P213 RhSi(111) on R-3m NiBr2(0001) by r²SCAN+rVV10 -> shortest distance across the interface 2.57 Å, interface dipole potential step ΔV -0.00962 eV
Mo2C (101)/LuVO4 (100) stack by r²SCAN+rVV10 -> shortest distance across the interface 2.09 Å, interface dipole potential step ΔV -0.465 eV
Mg (0001)/ZnSe (110) stack by r²SCAN+rVV10 -> shortest distance across the interface 2.59 Å, interface dipole potential step ΔV -0.431 eV
P63/mmc Nb4AlC3(0001) on C2/c Bi2Se3O10(110) by r²SCAN+rVV10 -> shortest distance across the interface 2.01 Å, interface dipole potential step ΔV -0.765 eV
Fm-3m Cu(111) on R-3m NaLuS2(0001) by r²SCAN+rVV10 -> shortest distance across the interface 2.69 Å, interface dipole potential step ΔV 1.81 eV
Ta5B6 (010)/Ag (100) stack by r²SCAN+rVV10 -> shortest distance across the interface 2.12 Å
P63/mmc Co(10-11) on Cmc21 Al4CO4(110) by r²SCAN+rVV10 -> shortest distance across the interface 2.00 Å, interface dipole potential step ΔV 0.0366 eV
PdTe2 (0001)/Pd7Se4 (010) stack by r²SCAN+rVV10 -> shortest distance across the interface 2.55 Å, junction contact potential 0.194 eV
Al (110)/SrCN2 (01-12) stack, coincidence cell 2 by r²SCAN+rVV10 -> shortest distance across the interface 1.97 Å, interface dipole potential step ΔV 1.91 eV
C2/m MgV2O6(001) on Fd-3m Si(111), fit 2 by r²SCAN+rVV10 -> shortest distance across the interface 1.75 Å
Pd2Si (10-10)/Ag2GeS3 (100) stack by r²SCAN+rVV10 -> shortest distance across the interface 2.51 Å, interface dipole potential step ΔV -0.339 eV
P42/mnm TaO2(100) on Pnma LaBO3(011), fit 2 by r²SCAN+rVV10 -> shortest distance across the interface 2.60 Å, interface dipole potential step ΔV 0.359 eV
Fe (110)/BeP2 (11-1) stack by r²SCAN+rVV10 -> shortest distance across the interface 2.26 Å, interface dipole potential step ΔV 0.0271 eV
Nb2AlC (0001)/AlInP2 (112) [zincblende (110)] stack, coincidence cell 3 by r²SCAN+rVV10 -> shortest distance across the interface 2.50 Å, interface dipole potential step ΔV 0.509 eV
BaAg2 (011)/LiPd (10-10) stack by r²SCAN+rVV10 -> shortest distance across the interface 2.57 Å, junction contact potential -2.20 eV
Fm-3m Ag(111) on P42/nmc ZrO2(100), fit 4 by r²SCAN+rVV10 -> shortest distance across the interface 2.43 Å, interface dipole potential step ΔV 0.846 eV